Experiment gives ZrO2 (phase not stated) a static permittivity of 25 (gate dielectric). Within BLYP, anatase-type zirconia [I4_1/amd] ((001)-plane biaxial strain: +2%) is found to have a static dielectric constant of 20.5.

willemite-II Si3N4 [I-43d] (+2.25% shear strain between [001] and [110]) was studied in r2SCAN+D4 (remark: doubtful), where its hole mass (harmonic mean over directions) equals 1.262 m_e.

Within PET-OMat-S (machine-learned potential), BiGaSe2Te [R3m] (remark: doubtful: it includes the strain energy of another functional's geometry) is found to have a formation energy of -0.27 eV/atom.

Within r2SCAN meta-GGA, La2AgInSb4 [P-4m2] is found to have a formation energy of -0.76 eV/atom.